Simulation summary

1. InTe in I4/mcm: DFT-PBEsol lowest optical phonon at the zone centre (negative if imaginary) -39.78 cm⁻¹
2. BeO in F-43m, +0.8% biaxial strain in the (111) plane: DFT-PBE lowest optical phonon at the zone centre (negative if imaginary) 672.0 cm⁻¹, mean electronic relative permittivity 3.111; vs expt.: unstrained BeO (P63mc): electronic permittivity 2.9 (from n squared)
3. ReSSe in P63mc: PBE+D3(BJ) lowest optical phonon at the zone centre (negative if imaginary) 24.77 cm⁻¹
4. Ga-I, -2% uniaxial strain along [010]: PET-OMat-S (machine-learned potential) lowest optical phonon at the zone centre (negative if imaginary) 63.28 cm⁻¹